Calculated properties

1. isolated system of one neutral nickel atom and one neutral tellurium atom, lowest state found, referenced to the free atoms: scalar-relativistic Hartree-Fock (remark: not checked against measurements) interaction potential at an internuclear distance of 1.3 Å 43.69 eV, interaction potential at an internuclear distance of 1.4 Å 29.03 eV, interaction potential at an internuclear distance of 1.5 Å 19.05 eV, interaction potential at an internuclear distance of 1.6 Å 12.49 eV, interaction potential at an internuclear distance of 1.8 Å 5.317 eV, interaction potential at an internuclear distance of 2 Å 1.879 eV
2. gas-phase reaction [CuEt]2 → 2 CuEt: a collision-limit estimate on ωB97M(2)//PBE0-D3(BJ) (remark: not checked against measurements; the dimer is a loose pair) upper bound on log10(k∞/s⁻¹) at 200 °C 3.5, upper bound on log10(k∞/s⁻¹) at 300 °C 6.2, upper bound on log10(k∞/s⁻¹) at 400 °C 8.1
3. hafnium oxide in #14, cleavage fracture on (-111) planes, baddeleyite cell, a < b < c, β = 100°, O/O-terminated cleavage through a 0.67 Å interlayer gap: DFT (r2SCAN) (remark: on a k-mesh that may miss the band edges) calculated band gap at a rigid opening of 1.05 Å 3.77 eV, calculated band gap at a rigid opening of 1.4 Å 3.59 eV, calculated band gap at a rigid opening of 1.9 Å 3.41 eV, calculated band gap at a rigid opening of 2.6 Å 3.13 eV, calculated band gap at a rigid opening of 3.6 Å 3.02 eV
4. asymmetric 30.0° tilt grain boundary about [0001], (1 -2 1 0)/(1 -1 0 0) in hcp Ru: RPBE (remark: not checked against measurements) GB energy 1.85 J/m^2
5. H-terminated Si(100)-(2×1) (one H per dimer atom), band of the rock of CH3 bonded to Si (the highest in wavenumber of 3 such; 3 modes per cell) at the reacting site after the step Si-H* + SiMe3(NMe2) → Si-SiMe3* + HNMe2, supercell cross-section 1.2 nm²: r²SCAN+rVV10 (remark: the product may have lower forms) position of the band's lowest-lying mode in the harmonic approximation 842 cm-1, harmonic vibrational frequency of the band's highest mode 851 cm-1, vibrational wavenumber (harmonic, probing field normal to the surface) 847 cm-1, band position (harmonic, electric vector parallel to the surface) 842 cm-1
6. tetragonal (P42/nmc) ZrO2, clamped to the polar phase's (101) plane at +1% biaxial strain, in its own lowest orientation: r²SCAN+rVV10 (remark: this method missed its lab check) average low-frequency dielectric constant at constant strain 50.3, zero-frequency out-of-plane permittivity, strain-clamped, with the fourfold axis roughly 45° from the film normal 40.9, smallest principal component of the clamped static dielectric tensor 17.9, intermediate principal value of the clamped static dielectric tensor 65.3, highest principal static relative permittivity at constant strain 67.7
7. an O vacancy with added H near the interface of orthorhombic Hf0.5Zr0.5O2(100) on amorphous SiO2, 0.7 Å into the orthorhombic Hf0.5Zr0.5O2 from interface 1: hybrid DFT (HSE06) (remark: one site in one model; the passivant doesn't stay bonded at the defect; its depth differs with its charge; not checked against measurements) energy released on binding a free H atom, with the defect in charge state +2 both before and after 1.11 eV
8. amorphous SiO2 with 4.1 OH per nm², carrying the product of O-H* + Ru(C6H6)(chd) → O-Ru(C6H6)(chd·H)*, H2 adsorbed, simulation cell cross-section 1.45 nm²: rev-vdW-DF2//r²SCAN+rVV10 (remark: not checked against measurements; one patch of a glass that a learned potential made; the precursor's own reaction is doubtful; the reference surface relaxed to a lower form; the slab has a lower form) non-dissociative adsorption energy (negative if bound) -0.08 eV
9. amorphous InGaZnO<sub>4</sub>, O atom (neighbours Ga at 1.85 Å (which has 3 O), Ga at 1.90 Å (4 O), In at 2.19 Å (5 O); 3.07 Å from the defect) at an O vacancy (charge +1; the missing O was bonded to 1 In, 1 Ga and 2 Zn; nearest metals Ga at 1.9 Å, Zn at 2.2 Å, Zn at 2.3 Å, In at 2.5 Å and Zn at 3.3 Å): DFT (r2SCAN) (remark: a learned potential made the glass; it may ionize in a larger cell; this form is never the stable one in HSE06) s-orbital spin population in the atom's PAW sphere 0.007 electrons, l = 1 projected spin population in the atom's PAW augmentation sphere 0.035 electrons
10. S substituting for Si at the coincidence interface of tetragonal MoSi2(110) with N-terminated TiN(111), one solute atom per 0.71 nm², matched at 4:9 surface cells, rotated by 0.1°, TiN strained by 0.9% and 0.6%: RPBE (remark: the same calculation in r2SCAN missed its lab check; an idealized interface, with no sites tried inside the TiN; the fracture surfaces are metastable) Δ(2γ_int) per solute atom in the Rice-Wang model, solute on the MoSi<sub>2</sub> fracture surface (negative = embrittling) -2.17 eV
11. substitutional N at the O site in a-InGaZnO with In:Ga:Zn = 2:2:1, charge 0, with N bonded to Ga at 1.93 Å, In at 2.08 Å, In at 2.16 Å, Zn at 2.39 Å: DFT (r2SCAN) (remark: a learned potential made the glass) Bader charge q<sub>Bader</sub> of that N -1.17 e
12. AlH<sub>2</sub>(N(CH<sub>3</sub>)<sub>3</sub>) adsorbed on the Mo (110) facet: rev-vdW-DF2 (remark: this method missed its lab check; some starts fell apart, so it may be short-lived) formation energy w.r.t. Al(s) + CH<sub>4</sub>(g) + NH<sub>3</sub>(g) + H<sub>2</sub>(g) -0.36 eV